1. CoPd₆Cu₃ in P2₁/m: r²SCAN mean Co Bader volume 10.8 Å³, mean Pd Bader volume 15.5 Å³, mean Cu Bader volume 11.2 Å³